Calculated properties

formula	space group	functional	calculated band-gap energy [eV]
sodium gold selenide NaAuSe	I4/m	hybrid DFT (HSE06)	2.4